Simulation summary

At the HSE06 level, AlAs3In2 (#186) shows a length of lattice vector a of 4.207 Å, a unit-cell edge length c of 20.78 Å, a ρ_calc of 5.019 g cm⁻³, an average nearest-neighbor distance ⟨dNN⟩ of 2.549 Å and a shortest interatomic distance of 2.465 Å.
According to r2SCAN, the V_O^{×} defect (next to 4 Mg and 2 Zn) in Mg3O4Zn (#15) (32-atom host supercell, chemical potentials taken from the elemental phases) has a formation energy E_f of 6.0 eV.
At the PBEsol level, the Pt_Au defect in L12 Au3Cu (1-in-24 replacement) shows a substitutional energy of -0.2 eV.
At the SevenNet-0+D3(BJ) (machine-learned potential) level, Ba3HfSn2O9 (P-3m1) shows an elastic stiffness constant C44 of 90.05 GPa and a ν_VRH of 0.251.
At the r2SCAN+D3(BJ) level, GeTe4Ti (#36) shows a directional harmonic mean hole mass ⟨1/mh*⟩⁻¹ of 0.492 m₀.
According to PET-MAD-S 1.6 (machine-learned potential), AgAsLi2SSe3 (#8) has a K0 of 35 GPa.
According to HSE06, the (010) surface of CaMg2S3 (Immm) (8.1 Å film) has a theoretical E_gap of 4.1 eV.
At the PBEsol level, a (100) slab of CrNa3O4 (~10 Å thick, indexed on the ordered crystal's axes) shows a density of electronic states g(E) within roughly 0.2 eV on either side of the Fermi level of 0.576 states/eV per atom, a spin polarization around the Fermi energy of 99.92 % and a largest on-site spin moment of 1.065 μ_B.
According to PBEsol0, As substituting for Bi (site 1 of 2) in monoclinic BaBiO3 (C2/m) (25% As) has a theoretical largest gap near EF of 2.438 eV and a theoretical E_LUMO − E_HOMO of 2.438 eV.
According to PBEsol, a (101) slab of CGa2V6 (film thickness ~9 Å, plane indexed on the ordered lattice, Nb replacing the outermost V atoms) has an average nearest-neighbor distance ⟨dNN⟩ of 2.153 Å, an out-of-plane distance between the outermost atoms of 7.649 Å and a separation between a replacement atom and the closest atom in the rest of the thin film of 2.016 Å.
At the PBEsol level, the Pd_Ni defect (site 3 of 5) in Co3Fe4Ni9 (#115) (11.1% Pd-doped) shows a density of electronic states g(E) within roughly 0.4 eV on either side of the Fermi level of 0.826 states/eV per atom, a spin polarization around the Fermi energy of -47.94 %, a net spin magnetization integrated over the cell of 21.24 μ_B and a largest on-site spin moment of 2.931 μ_B.
At the WC level, a (001)-oriented surface of cadmium diarsenide (CdAs2) (#92) (t_film = 10.3 Å) shows an ionization potential of 4.5 eV.